A Cd atom occupying a Sc lattice site in ScTe (P63/mmc) (1 in 16) was studied in r²SCAN, where its unit-cell edge length a equals 4.171 Å, its c-axis lattice parameter equals 13.70 Å, its average nearest-neighbor distance at the 6-coordinate dopant site equals 3.016 Å and its volumetric strain based on volume per atom equals 1.544 %.
Ti4ZnAlC2 (Amm2) was studied in r²SCAN, where its unit-cell edge length a equals 13.69 Å, its b equals 3.048 Å, its c-axis lattice parameter equals 5.281 Å, its mass density equals 4.640 g cm⁻³, its ⟨dNN⟩ equals 2.295 Å and its mean interatomic distance between titanium and its 3 nearest neighbouring atoms equals 2.104 Å.
RbVOI4 (C2/m) was studied in r²SCAN+D3(BJ), where its unit-cell edge length a equals 15.11 Å, its b equals 3.596 Å, its c-axis lattice parameter equals 8.803 Å, its mass density equals 4.800 g cm⁻³, its ⟨dNN⟩ equals 2.628 Å and its mean interatomic distance between vanadium and its 2 nearest neighbouring atoms equals 1.798 Å.
Within r²SCAN, La3P2S (P-3m1) is found to have a unit-cell edge length a of 4.255 Å, a c-axis lattice parameter of 10.39 Å, a mass density of 5.202 g cm⁻³, a ⟨dNN⟩ of 2.979 Å and a separation of the closest pair of atoms of 2.951 Å.